[r2SCAN-D4//ωB97X-D3(BJ)] the gas-phase reaction Ru(cyclo[CHCHCHCHN])(EtCp) + Si(OH)(NH2)3 → Ru(OSi(NH2)3)(EtCp) + cyclo[CHCHCHCHNH], second reactant: a molecular model of a silanol on nitride; surface modeled: silicon nitride (remark: not checked against measurements; the saddle lies below the separated products; another of the model's groups binds in the highest saddle, which may lie too low; part of the path wasn't followed, so the barrier may be higher): enthalpy barrier at 298 K with respect to the free reactants on the singlet potential energy surface = 59.2 kJ/mol